1. monoclinic ordered AgBSe<sub>1.5</sub>S<sub>0.5</sub> (space group C2, no. 5), at 300 K: r2SCAN frequency below which heat is carried (50%) 54 cm-1, frequency below which heat is carried (90%) 310 cm-1
2. CaHf(AsO4)2 (space group I-4m2), at 600 K: r2SCAN frequency below which heat is carried (50%) 73 cm-1, frequency below which heat is carried (90%) 223 cm-1
3. cubic ordered Hg<sub>0.25</sub>Zn<sub>0.75</sub>S (space group P-43m, no. 215), at 300 K: r2SCAN frequency below which heat is carried (50%) 68 cm-1, frequency below which heat is carried (90%) 135 cm-1
4. orthorhombic Sr<sub>2</sub>Si<sub>2</sub>O<sub>5</sub>(OH)<sub>2</sub>·H<sub>2</sub>O (space group Fdd2, no. 43), at 300 K: r2SCAN frequency below which heat is carried (50%) 58 cm-1, frequency below which heat is carried (90%) 153 cm-1
5. rhombohedral MnZr<sub>4</sub>P<sub>6</sub>O<sub>24</sub> (space group R-3, no. 148), at 300 K: r2SCAN+U frequency below which heat is carried (50%) 51 cm-1, frequency below which heat is carried (90%) 210 cm-1
6. MgIn2F8 (space group C2/m), at 300 K: r2SCAN frequency below which heat is carried (50%) 61 cm-1, frequency below which heat is carried (90%) 184 cm-1
7. mu-Co<sub>7</sub>Nb<sub>6</sub> (space group R-3m, no. 166), at 600 K: r2SCAN frequency below which heat is carried (50%) 76 cm-1, frequency below which heat is carried (90%) 191 cm-1
8. Na2PdP2O7 (space group C2/c), at 600 K: r2SCAN frequency below which heat is carried (50%) 46 cm-1, frequency below which heat is carried (90%) 242 cm-1